Computed values

CaBiAlTiO6 (Pc) by r2SCANh, of the electrons alone, at long wavelengths -> optical anisotropy Δn 0.049, refractive index n 2.303
molybdic anhydride (Pna2_1) by r2SCAN+U -> heat of formation -1.89 eV atom⁻¹ [measured: MoO3 (Pnma): formation enthalpy = -180 kcal/mol]
K3Ga3Sn12Ge8(111) surface (Pm-3n) by DFT-r2SCAN -> surface formation energy 0.63 J/m^2
HgBe4TeSe3 (P3m1), temperature: 300 by Boltzmann equation in PET-MAD, on a structure that the potential relaxed and DFT didn't -> mean phonon thermal conductivity κ_ph at 300 K from the Peierls-Boltzmann equation with a learned interatomic potential 14.98 W/m-K, largest principal value of the lattice thermal conductivity tensor at 300 K (machine learning interatomic potential, phonon BTE) 20.60 W/m-K, MLIP-BTE phonon thermal conductivity at 300 K, minimised over all directions 3.73 W/m-K, MLIP-based Boltzmann-transport lattice thermal conductivity anisotropy (highest/lowest direction) at 300 K 5.53, average lattice thermal conductivity without isotope scattering at 300 K from the Boltzmann transport equation with a machine-learned interatomic potential 18.19 W/m-K, MLIP-predicted mean relative line width of the phonon modes at 300 K from the Peierls-Boltzmann equation 0.53 %
Fr2Cs2Se (R-3m) by DFT-r2SCAN -> r2SCAN logarithmically averaged phonon energy ħω_log 2.1 meV, twice the first moment of the Eliashberg function α²F(ω) 4 meV²
HP-Bi2O3 (P31c) by r2SCANh -> calculated E_g^dir 2.76 eV, bandgap calculated with spin–orbit coupling (SOC) 2.63 eV, ρ_calc 9.69 g/cm³ [measured: Bi2O3 (α (bismite), P21/c): density = 9.371 g/cm³ (298 K, X-ray density); Bi2O3 (β, tetragonal, P-421c): band gap = 2.58 eV; Bi2O3 (δ): band gap = 2.75 eV (indirect)]
GdTaRu2 (Fm-3m) by DFT-r2SCAN -> ρ_calc 12.85 g/cm³, energy relative to the most stable decomposition products 122 meV/atom, E_coh per atom 6.41 eV atom⁻¹, density of states at the Fermi level 0.21 per eV per atom
ScAgSn (F-43m), gap: HSE06, wavelength: 365, period: 100, width: 30, height: 150 by r2SCAN, with independent particles -> index of refraction of the film at 365 nm 2.85, imaginary refractive index k of the film at 365 nm 2.38